Task: estimate the HSE06@PBE result for a neutral O vacancy (V_{O}) (next to 2 Zr) in ordered Hf0.5Zr0.5O2 in P-4m2, #115 (24-atom cell).
Answer: theoretical widest gap near the Fermi level 3.701 eV and theoretical gap between filled and empty levels 2.070 eV